We ran r2SCAN on an In atom occupying an Al lattice site (InAl) in layered hexagonal aluminum nitride (1 out of 16) and found that its calculated widest gap near the Fermi level is 3.527 eV and its calculated gap between filled and empty levels is 3.527 eV. As measured, undoped AlN (2H, P63mc) has a band gap of 6.2 eV (300 K).
When hafnium titanate(100) (space group I4̄m2) (film 3.9 angstroms in thickness) is calculated with HSEsol, the electron affinity is 2.9 eV.
We ran PBE+D3 on B1 lithium chloride(110) (film 16.1 angstroms in thickness) and found that its calculated smallest direct gap is 5.237 eV. In experiments on bulk LiCl (NaCl structure, Fm-3m), the band gap is 9.5 eV (approximate value).
We ran PBE on Fe₂Co₅(100) (space group C2/m) (film 12.2 angstroms in thickness) and found that its net moment is 1.9 μB/atom.
We ran PBEsol on FePt₂Ni (space group P4/mmm) and found that its density of states within about 0.4 eV of the Fermi level is 1.150 states/eV per atom, its spin polarisation near the Fermi level is -39.53 % and its largest spin moment on one atom is 3.021 μB.
We ran PBEsol on NiZnAs₂Te₂(100) (space group Pmn2₁) (film 4.3 angstroms in thickness) and found that its ionization energy is 4.9 eV.
We ran MACE-MPA-0 (machine-learned potential) on PdCoIr2Si8 (space group Cmmm) and found that its shear modulus (Hill average) is 29.34 GPa, its Young's modulus (Hill average) is 83.17 GPa, its highest zone-centre vibration of the computed cell is 354.5 cm⁻¹ and its energy of mixing from PdCo3Si8 and PdIr3Si8 in the Cmmm structure is 7.157 meV/atom.
When Ag4CaCdN2I2 (space group I4/mmm) is calculated with PBEsol (remark: doubtful: the cell and its end members may not have kept one structure), the energy of mixing from Ag2CaNI and Ag2CdNI in the P4/mmm structure is -22.19 meV/atom.
We ran LDA on Si₄Ge₃C (space group P3m1) and found that its volume is 18 Å³/atom.
We ran r2SCAN+rVV10 on a neutral Te vacancy (site 1 of 2) in 3R-MoTe2 (space group R3m) (36-atom cell) and found that its mean outward shift of the defect site's first shell of neighbours is -0.067 Å and its largest shift of a host atom is 0.160 Å.
When TaFe3 (space group Fm-3m) is calculated with PBEsol, the net moment is 1.2 μB/atom.
When a neutral Si-site vacancy (VSi) (next to 6 Hf and 2 Si) in ZrSi2-type hafnium disilicide (in the hafnium-rich limit, using a cell of 30 atoms) is calculated with PET-OMat-S (machine-learned potential), the defect formation energy is 0.0 eV.